Calculated properties

Al3Si2N3O4 in I-4m2 by DFT-PBEsol → atomic volume 8.9 A^3/atom